With WC, we obtain for Ti₇GaN₂ (Fm3̄m) a calculated band gap of 0.00 eV.